Relaxed structures from a DFT study of the reaction SiH2Cl* → SiH2* + Cl* (decomposition of an adsorbed fragment; the group's Cl moves to a surface Si atom that is three or more bonds from its site, and its Si atom bonds to a surface Si atom that is two bonds from its site) at the two atoms of one dimer (Si-SiH2Cl and Si-Cl) on otherwise clean Si(001)-2×1, with one P atom in the nearest like top site that isn't bonded to the site

They can include metastable forms and reference structures, such as a clean host or a free molecule. Learned potentials proposed many of the starting structures, and made any amorphous part.

A slab (Cl2H34PSi112, net moment 1 μB), relaxed in r2SCAN+rVV10 with the first 64 atoms held:
149
Lattice="15.3748 0 0 0 15.3748 0 0 0 25" pbc="T T F"
H 1.922 0.789 6
H 5.766 0.789 6
H 9.609 0.789 6
H 13.453 0.789 6
H 1.922 3.055 6
H 5.766 3.055 6
H 9.609 3.055 6
H 13.453 3.055 6
H 1.922 4.633 6
H 5.766 4.633 6
H 9.609 4.633 6
H 13.453 4.633 6
H 1.922 6.899 6
H 5.766 6.899 6
H 9.609 6.899 6
H 13.453 6.899 6
H 1.922 8.476 6
H 5.766 8.476 6
H 9.609 8.476 6
H 13.453 8.476 6
H 1.922 10.742 6
H 5.766 10.742 6
H 9.609 10.742 6
H 13.453 10.742 6
H 1.922 12.32 6
H 5.766 12.32 6
H 9.609 12.32 6
H 13.453 12.32 6
H 1.922 14.586 6
H 5.766 14.586 6
H 9.609 14.586 6
H 13.453 14.586 6
Si 1.922 1.922 6.968
Si 5.766 1.922 6.968
Si 9.609 1.922 6.968
Si 13.453 1.922 6.968
Si 1.922 5.766 6.968
Si 5.766 5.766 6.968
Si 9.609 5.766 6.968
Si 13.453 5.766 6.968
Si 1.922 9.609 6.968
Si 5.766 9.609 6.968
Si 9.609 9.609 6.968
Si 13.453 9.609 6.968
Si 1.922 13.453 6.968
Si 5.766 13.453 6.968
Si 9.609 13.453 6.968
Si 13.453 13.453 6.968
Si 0 1.922 8.327
Si 3.844 1.922 8.327
Si 7.687 1.922 8.327
Si 11.531 1.922 8.327
Si 0 5.766 8.327
Si 3.844 5.766 8.327
Si 7.687 5.766 8.327
Si 11.531 5.766 8.327
Si 0 9.609 8.327
Si 3.844 9.609 8.327
Si 7.687 9.609 8.327
Si 11.531 9.609 8.327
Si 0 13.453 8.327
Si 3.844 13.453 8.327
Si 7.687 13.453 8.327
Si 11.531 13.453 8.327
Si 3.867 0.004 9.697
Si 7.636 0.004 9.697
Si 11.533 0.005 9.701
Si 15.309 0.001 9.685
Si 3.891 3.837 9.665
Si 7.662 3.843 9.666
Si 11.612 3.833 9.661
Si 15.363 3.842 9.681
Si 3.863 7.691 9.68
Si 7.635 7.688 9.672
Si 11.58 7.699 9.662
Si 15.327 7.69 9.676
Si 3.905 11.529 9.69
Si 7.672 11.529 9.702
Si 11.551 11.525 9.718
Si 15.338 11.532 9.694
Si 1.889 -0.001 10.944
Si 1.953 3.84 10.943
Si 9.647 3.806 10.881
Si 1.9 7.689 10.944
Si 9.613 7.733 10.89
Si 1.942 11.535 10.94
Si 9.574 0.003 10.992
Si 9.598 11.526 11.033
Si 5.772 3.815 11.101
Si 13.487 3.832 11.13
Si 5.746 7.699 11.125
Si 13.447 7.7 11.128
Si 13.421 15.372 11.146
Si 5.751 0.002 11.164
Si 5.794 11.534 11.157
Si 13.455 11.538 11.163
Si 9.74 5.766 12.077
Si 1.918 1.92 12.273
Si 9.582 1.96 12.286
Si 1.946 5.764 12.266
Si 1.909 9.613 12.267
Si 9.571 9.563 12.336
Si 1.917 13.453 12.275
Si 9.588 13.468 12.349
Si 5.737 5.74 12.467
Si 13.511 5.764 12.508
Si 5.771 1.943 12.573
Si 13.448 1.924 12.552
Si 5.751 9.599 12.567
Si 13.439 9.605 12.562
Si 5.775 13.455 12.576
Si 13.427 13.464 12.579
Si 7.894 5.763 13.429
Si 11.458 5.787 13.682
Si 0.101 1.81 13.813
Si 7.812 1.853 13.834
Si 11.393 1.895 13.769
Si 3.734 2.031 13.807
Si 3.759 5.655 13.81
Si 0.133 5.87 13.8
Si 0.098 9.5 13.807
Si 11.396 9.639 13.808
Si 3.721 9.725 13.801
Si 3.735 13.347 13.806
Si 11.399 13.452 13.848
Si 0.097 13.563 13.806
Si 7.743 9.508 13.888
Si 7.774 13.626 13.868
Si 2.859 0 14.549
Si 0.996 3.836 14.541
Si 2.86 7.687 14.53
Si 0.98 11.533 14.54
Si 8.617 11.566 14.613
P 8.406 4.011 14.835
Si 10.626 0.018 14.925
Si 10.759 3.884 14.86
Si 10.829 7.656 14.944
Si 8.436 7.454 14.973
Si 10.849 11.527 15.103
Si 3.222 3.842 15.269
Si 0.64 7.683 15.261
Si 3.206 11.535 15.267
Si 0.631 15.371 15.267
Si 8.263 0.078 15.353
H 6.298 5.53 16.434
Si 7.781 5.645 16.4
Cl 11.266 3.896 16.867
Cl 11.58 7.6 16.879
H 8.345 5.424 17.756

A slab (Cl2H34PSi112, net moment 1 μB), relaxed in r2SCAN+rVV10 with the first 64 atoms held:
149
Lattice="15.3748 0 0 0 15.3748 0 0 0 25" pbc="T T F"
H 1.922 0.789 6
H 5.766 0.789 6
H 9.609 0.789 6
H 13.453 0.789 6
H 1.922 3.055 6
H 5.766 3.055 6
H 9.609 3.055 6
H 13.453 3.055 6
H 1.922 4.633 6
H 5.766 4.633 6
H 9.609 4.633 6
H 13.453 4.633 6
H 1.922 6.899 6
H 5.766 6.899 6
H 9.609 6.899 6
H 13.453 6.899 6
H 1.922 8.476 6
H 5.766 8.476 6
H 9.609 8.476 6
H 13.453 8.476 6
H 1.922 10.742 6
H 5.766 10.742 6
H 9.609 10.742 6
H 13.453 10.742 6
H 1.922 12.32 6
H 5.766 12.32 6
H 9.609 12.32 6
H 13.453 12.32 6
H 1.922 14.586 6
H 5.766 14.586 6
H 9.609 14.586 6
H 13.453 14.586 6
Si 1.922 1.922 6.968
Si 5.766 1.922 6.968
Si 9.609 1.922 6.968
Si 13.453 1.922 6.968
Si 1.922 5.766 6.968
Si 5.766 5.766 6.968
Si 9.609 5.766 6.968
Si 13.453 5.766 6.968
Si 1.922 9.609 6.968
Si 5.766 9.609 6.968
Si 9.609 9.609 6.968
Si 13.453 9.609 6.968
Si 1.922 13.453 6.968
Si 5.766 13.453 6.968
Si 9.609 13.453 6.968
Si 13.453 13.453 6.968
Si 0 1.922 8.327
Si 3.844 1.922 8.327
Si 7.687 1.922 8.327
Si 11.531 1.922 8.327
Si 0 5.766 8.327
Si 3.844 5.766 8.327
Si 7.687 5.766 8.327
Si 11.531 5.766 8.327
Si 0 9.609 8.327
Si 3.844 9.609 8.327
Si 7.687 9.609 8.327
Si 11.531 9.609 8.327
Si 0 13.453 8.327
Si 3.844 13.453 8.327
Si 7.687 13.453 8.327
Si 11.531 13.453 8.327
Si 3.875 -0.001 9.701
Si 15.311 0.001 9.683
Si 3.899 3.846 9.683
Si 7.66 3.846 9.686
Si 15.347 3.844 9.69
Si 11.566 3.853 9.696
Si 3.867 7.678 9.681
Si 7.64 7.686 9.681
Si 11.581 7.676 9.663
Si 15.329 7.684 9.677
Si 3.896 11.539 9.67
Si 7.664 11.533 9.674
Si 11.601 11.542 9.669
Si 15.361 11.533 9.685
Si 7.634 15.372 9.701
Si 11.526 15.367 9.706
Si 1.892 0.002 10.941
Si 1.944 3.844 10.943
Si 1.903 7.687 10.943
Si 9.624 7.666 10.902
Si 1.953 11.534 10.942
Si 9.642 11.56 10.906
Si 9.607 3.872 10.97
Si 9.567 15.347 11.009
Si 13.419 0.001 11.141
Si 5.782 3.845 11.145
Si 13.46 3.848 11.146
Si 5.746 7.662 11.131
Si 13.448 7.679 11.127
Si 13.481 11.535 11.134
Si 5.775 11.552 11.115
Si 5.758 -0.001 11.18
Si 9.708 9.611 12.129
Si 1.916 1.922 12.271
Si 9.572 1.937 12.27
Si 1.914 5.766 12.272
Si 9.567 5.807 12.295
Si 1.942 9.61 12.269
Si 9.534 13.401 12.34
Si 1.911 13.456 12.269
Si 5.743 9.612 12.465
Si 13.496 9.603 12.522
Si 13.451 13.453 12.549
Si 5.772 1.943 12.578
Si 13.447 1.925 12.553
Si 5.768 5.754 12.578
Si 13.444 5.768 12.555
Si 5.768 13.436 12.586
Si 7.857 9.59 13.481
Si 11.452 9.604 13.711
Si 0.1 1.814 13.808
Si 3.73 2.033 13.811
Si 7.824 1.965 13.81
Si 11.397 1.965 13.786
Si 3.729 5.651 13.806
Si 11.384 5.787 13.773
Si 0.099 5.879 13.81
Si 0.127 9.499 13.798
Si 3.763 9.717 13.801
Si 3.724 13.344 13.803
Si 11.41 13.392 13.79
Si 0.1 13.561 13.811
Si 7.798 5.762 13.86
Si 7.76 13.422 13.927
Si 2.849 0 14.543
Si 0.978 3.847 14.543
Si 2.865 7.69 14.531
Si 0.992 11.531 14.54
Si 10.458 15.365 14.573
Si 10.601 3.876 14.905
Si 10.773 7.729 14.947
Si 8.375 7.846 14.985
Si 8.359 11.319 15
Si 10.757 11.461 14.968
P 8.298 3.859 15.083
Si 8.254 0.036 15.165
Si 0.623 0.001 15.269
Si 3.198 3.844 15.27
Si 0.642 7.693 15.266
Si 3.218 11.528 15.262
H 6.168 9.573 16.446
Si 7.66 9.571 16.511
Cl 11.551 7.713 16.874
Cl 11.544 11.478 16.891
H 8.072 9.56 17.943
